{"formula": "Li₂AgCl₃", "sg": "No. 12", "xc": "GGA-PBE", "average distance from the Cl site to its first coordination shell [Å]": 2.579}
{"formula": "InVP2Cl2", "sg": "Pm", "xc": "PBE+D3(BJ)", "average distance from the Cl site to its first coordination shell [Å]": 2.644}
{"formula": "Pb2PtMoCl12", "sg": "C2/m", "xc": "GGA-PBE", "average distance from the Cl site to its first coordination shell [Å]": 2.371}
{"formula": "BiNbCl8", "sg": "C2/m", "xc": "PBE+D3(BJ)", "average distance from the Cl site to its first coordination shell [Å]": 2.549}